Compound & Symmetry & Case & Method & Result \\
\hline
TiSiN$_2$O & Cc, monoclinic & (010) surface, 8.7 Å slab & HSE06 & calculated lowest direct bandgap 2.951 eV \\
T′-phase La$_2$CuO$_4$ & - & (100) surface, 4.0 Å slab & r2SCAN & DOS within ~0.2 eV of E$_F$ 0.204 states/eV per atom \\